Calculated properties

According to strained cells' levels (r2SCAN, without spin-orbit coupling), CuNbMoTe4 (Pbcm) (temperature: 600, bands: hse06, carriers: holes, doping: 19) has a hole deformation potential of 2.7 eV.
According to Boltzmann equation in PET-MAD, on a structure that the potential relaxed and DFT didn't, Sn3As3P (I213) (temperature: 300) has a ratio of coherences' conductivity κ<sub>C</sub> to total lattice thermal conductivity at 300 K (Boltzmann equation, machine-learned force field) of 2.00 %, a Γ<sub>4ph</sub>/Γ<sub>total</sub> of heat-carrying modes (300 K, BTE, ML potential) of 10.0 %, a Λ at κ<sub>cum</sub>/κ<sub>L</sub> = 0.5 (MLP-based phonon BTE, 300 K) of 177.6 nm, an a-axis lattice thermal conductivity at 300 K (BTE, machine-learned potential) of 7.24 W/m-K, a κ<sub>L</sub> along b at 300 K (BTE, MLIP) of 7.24 W/m-K and a lattice contribution to the c-axis thermal conductivity at 300 K from Boltzmann transport theory with a machine learning potential (MLP) of 7.24 W/m-K.
According to r²SCAN, CoNi4Be8 (P2/m) has a formation enthalpy of -0.3 eV/atom.
At the r²SCAN level, a (010) slab of Li<sub>3</sub>Mn<sub>3</sub>Sn<sub>2</sub> (Cmmm, no. 65) shows a surface energy σ of 0.8 J m-2.
According to r²SCAN, Ba2ZnS3 (Pnma) has a formation enthalpy of -2.0 eV/atom.
At the r2SCAN+D4 level, LiY<sub>2</sub>NCl<sub>2</sub> (P-3m1, no. 164) shows a formation enthalpy of -1.9 eV/atom.
According to r²SCAN, KCo<sub>2</sub>S<sub>2</sub> (I4/mmm, no. 139) has a mean atomic volume of 18 Å^3/atom.
At the r²SCAN level, Zr2BeB3 (P6/mmm) shows a shear modulus μ of 203 GPa and a Young's modulus E of 459 GPa.